Cd2Hg2ZnSe5 (Cm, #8), +1.5% biaxial strain in the (001) plane by LDA → strain energy 1.992 meV atom⁻¹, mean in-plane stress (negative in compression) 0.785 GPa
MoSi5Sn6 (P3m1, #156) by HSE → enthalpy of formation 0.41 eV per atom
chalcopyrite MgSnP2 by LDA → enthalpy of formation -0.30 eV per atom
HfZrS2Te2 (Cm), +1% biaxial strain in the (100) plane by rVV10 (remark: without LO-TO splitting) → ω_max(Γ) 289 1/cm
Nb6InBi (Pm-3) by PET-OMAD-S (machine-learned potential) → Voigt–Reuss–Hill shear modulus 47.23 GPa, Young's modulus (Voigt–Reuss–Hill average) 128.4 GPa, ω_max(Γ) of the simulation cell 199.4 1/cm, formation energy referenced to the Pm-3n phases of Nb3In and Nb3Bi -9.552 meV atom⁻¹, Hill-averaged Poisson ratio 0.360, longitudinal wave velocity of the polycrystalline aggregate 4.671 km s⁻¹
Sc6InAlN8 (R3m, #160) by r²SCAN → lowest zone-center optical phonon frequency (negative if imaginary) 74.71 1/cm, direction-averaged lattice contribution to the thermal conductivity at 300 K 10.56 W m⁻¹ K⁻¹, lattice thermal conductivity perpendicular to the c axis at 300 K 11.62 W m⁻¹ K⁻¹, direction-averaged lattice contribution to the thermal conductivity at 300 K with every element isotopically pure 10.57 W m⁻¹ K⁻¹
Cd4ZnS5 (I-4m2, #119) by r²SCAN (remark: without LO-TO splitting) → ω_max(Γ) 304 1/cm
SnGe5 (P3m1, #156), at 3 GPa by GGA-PBEsol → computed Eg 0.00 eV